Ti₂TaZn (space group P4/mmm) was studied in r2SCAN, where its average atomic basin volume of titanium from Bader analysis equals 12.1 Å3, its average atomic basin volume of tantalum from Bader analysis equals 22.0 Å3 and its average atomic basin volume of zinc from Bader analysis equals 18.6 Å3.
Sc₄FeRu₃ (space group I4/mmm) was studied in r2SCAN, where its 3d-projected local density of states at the Fermi level per eV per scandium atom equals 0.38, its 3d-projected local density of states at the Fermi level per eV per iron atom equals 0.47 and its 4d-projected local density of states at the Fermi level per eV per ruthenium atom equals 0.29.
Cr3NiB6 (space group Amm2) was studied in r2SCAN, where its chromium 3d occupation number per atom equals 5.1, its occupied Cr 3d band center relative to the Fermi level equals -2.85 eV, its nickel 3d occupation number per atom equals 8.7, its occupied Ni 3d band center relative to the Fermi level equals -2.88 eV, its boron 2p occupation number per atom equals 2.6 and its occupied B 2p band center relative to the Fermi level equals -5.81 eV.
Within r2SCAN+rVV10, Cs₃H₂I (space group P3̄m1) is found to have an electron density-of-states effective mass of 0.53 m0, a N_c at room temperature of 9.6e+18 cm^-3, a gap to the next-higher conduction band of 1.42 eV, a hole mass of 1.8 m0, a hole DOS effective mass of 3.8 m0 and an effective valence band density of states (300 K) of 1.8e+20 cm^-3.
Hf₂IrGe₂ (space group C2/m) was studied in r2SCAN, where its CIELAB lightness L* equals 76, its a* equals -1, its b* value equals 1 and its CIE 1976 a,b chroma equals 1.
SrAgGa₆ (space group P4/mmm) was studied in r2SCAN, where its shortest Ga–Ga bond length equals 2.49 Å, its shortest Ag–Ga bond length equals 2.65 Å and its shortest Sr–Ga bond length equals 3.43 Å.
Within r2SCAN+rVV10, C₃H₅N₃S (space group P2₁/c) is found to have a shortest H–N bond length of 1.03 Å, a shortest C–H bond length of 1.09 Å, a shortest C–N bond length of 1.29 Å and a shortest C–S bond length of 1.75 Å.
Within r2SCAN, Sc₂NiGa₃ (space group Cm) is found to have a density of states at the Fermi level of 0.47 per eV per atom.
CaZn₃F₈ (space group Cm) was studied in HSE06, where its theoretical E_g equals 6.4 eV.
Ca₃Ta₄O₁₂F₂ (space group R3̄m) was studied in r2SCAN, where its mean Bader effective charge Q_B of Ca equals 1.68 e, its mean Bader effective charge Q_B of Ta equals 3.07 e, its mean Bader effective charge Q_B of O equals -1.31 e and its mean Bader effective charge Q_B of F equals -0.83 e.
Within r2SCAN, lutecium (Lu) (space group P6₃/mmc) is found to have an absorptive part ε_2 of the interband dielectric function averaged from 800 to 2500 nm of 20.
Within r2SCAN, HfSnF₆ (space group Fm3̄m) is found to have a modulus of elasticity in shear of 14.2 GPa, a tensile modulus of 39.2 GPa, a Poisson's ratio σ of 0.38, a volumetric mass density of 4.00 g/cm³, a B of 54.6 GPa and a universal anisotropy index A^U of 16.
Within r2SCAN, NaGd₂RuO₆ (space group P2₁/c) is found to have a spacing between the uppermost valence band and the next one of like spin of 0.00 eV.
Within r2SCAN+rVV10, C₁₆H₁₂BrNO₂ (space group P1̄) is found to have an average volume per atom of 10 Å^3/atom.
Within r2SCAN+rVV10, Zn(NO3)2·2H2O (space group P21/c) is found to have a N quadrupolar coupling constant C_Q (absolute value) of 0.465 MHz and a highest NQR transition frequency for N of 0.411 MHz.
Zr₃TiFe₈ (space group R3m) was studied in r2SCAN, where its slope of ln(magnetic moment) vs. ln(volume) equals 1.09 and its B equals 139 GPa.